PBEsol gives monoclinic SnTe5 (P2/m) a density ρ of 6.72 g/cm3, a decomposition energy ΔEd (compound minus competing phases) of 29 meV/atom and a D(EF) of 0.46 per eV per atom.